DFT results

cubic Y2RuPd in Fm-3m, #225 by r²SCAN → yttrium 4d density of states at the Fermi energy per eV per yttrium atom 0.34, ruthenium 4d density of states at the Fermi energy per eV per ruthenium atom 0.39, palladium 4d density of states at the Fermi energy per eV per palladium atom 0.25
U3Bi4 in I-43d by r2SCAN+rVV10 → uranium 6d density of states at the Fermi energy per eV per uranium atom 0.35, uranium 5f density of states at the Fermi energy per eV per uranium atom 0.96, bismuth 6s density of states at the Fermi energy per eV per bismuth atom 0.015, bismuth 6p density of states at the Fermi energy per eV per bismuth atom 0.33
Cu4Au3Ga2 in C2/m by r²SCAN → copper 3d density of states at the Fermi energy per eV per copper atom 0.089, gold 5d density of states at the Fermi energy per eV per gold atom 0.082, gallium 4s density of states at the Fermi energy per eV per gallium atom 0.095, gallium 4p density of states at the Fermi energy per eV per gallium atom 0.37
Rh2CrSn in P4/mmm by r²SCAN → rhodium 4d density of states at the Fermi energy per eV per rhodium atom 0.60, chromium 3d density of states at the Fermi energy per eV per chromium atom 0.59, tin 5s density of states at the Fermi energy per eV per tin atom 0.12, tin 5p density of states at the Fermi energy per eV per tin atom 0.075
cubic Co3InB in Pm-3m, #221 by r²SCAN → cobalt 3d density of states at the Fermi energy per eV per cobalt atom 0.58, indium 5s density of states at the Fermi energy per eV per indium atom 0.018, indium 5p density of states at the Fermi energy per eV per indium atom 0.068, boron 2p density of states at the Fermi energy per eV per boron atom 0.051
monoclinic La2Au7Al3 in P2/m, #10 by r²SCAN → lanthanum 5d density of states at the Fermi energy per eV per lanthanum atom 0.84, lanthanum 4f density of states at the Fermi energy per eV per lanthanum atom 0.11, gold 5d density of states at the Fermi energy per eV per gold atom 0.096, aluminum 3p density of states at the Fermi energy per eV per aluminum atom 0.46
hexagonal UPt3 by r²SCAN → uranium 6d density of states at the Fermi energy per eV per uranium atom 0.21, uranium 5f density of states at the Fermi energy per eV per uranium atom 2.78, platinum 5d density of states at the Fermi energy per eV per platinum atom 0.38
tetragonal Ba7AgBi2O2 in I4/mmm, #139 by r2SCAN+rVV10 → barium 5d density of states at the Fermi energy per eV per barium atom 0.23, silver 4d density of states at the Fermi energy per eV per silver atom 0.018, bismuth 6s density of states at the Fermi energy per eV per bismuth atom 0.001, bismuth 6p density of states at the Fermi energy per eV per bismuth atom 0.022, oxygen 2p density of states at the Fermi energy per eV per oxygen atom 0.003
Ca3FeN3 in P63/m by r²SCAN → calcium 3d density of states at the Fermi energy per eV per calcium atom 0.095, iron 3d density of states at the Fermi energy per eV per iron atom 0.32, nitrogen 2p density of states at the Fermi energy per eV per nitrogen atom 0.14
orthorhombic SrAu4Al in Cmcm, #63 by r²SCAN → strontium 4d density of states at the Fermi energy per eV per strontium atom 0.32, gold 5d density of states at the Fermi energy per eV per gold atom 0.069, aluminum 3p density of states at the Fermi energy per eV per aluminum atom 0.45
PdVSe4 in Cm by r2SCAN+rVV10 → palladium 4d density of states at the Fermi energy per eV per palladium atom 0.15, vanadium 3d density of states at the Fermi energy per eV per vanadium atom 0.10, selenium 4p density of states at the Fermi energy per eV per selenium atom 0.15
monoclinic Ta4W3 in Cm, #8 by r²SCAN → tantalum 5d density of states at the Fermi energy per eV per tantalum atom 0.71, tungsten 5d density of states at the Fermi energy per eV per tungsten atom 0.52
Pd5Ag7 in C2/m by r²SCAN → palladium 4d density of states at the Fermi energy per eV per palladium atom 0.33, silver 4d density of states at the Fermi energy per eV per silver atom 0.040
rhombohedral La2MgPt6B in R-3m, #166 by r²SCAN → lanthanum 5d density of states at the Fermi energy per eV per lanthanum atom 0.37, lanthanum 4f density of states at the Fermi energy per eV per lanthanum atom 0.038, platinum 5d density of states at the Fermi energy per eV per platinum atom 0.12, boron 2p density of states at the Fermi energy per eV per boron atom 0.25
orthorhombic Ba6Ag3O in Cmc2_1, #36 by r²SCAN → barium 5d density of states at the Fermi energy per eV per barium atom 1.01, silver 4d density of states at the Fermi energy per eV per silver atom 0.022, oxygen 2p density of states at the Fermi energy per eV per oxygen atom 0.058
monoclinic V3NiAl in P2_1/m, #11 by r²SCAN → vanadium 3d density of states at the Fermi energy per eV per vanadium atom 0.57, nickel 3d density of states at the Fermi energy per eV per nickel atom 0.42, aluminum 3p density of states at the Fermi energy per eV per aluminum atom 0.13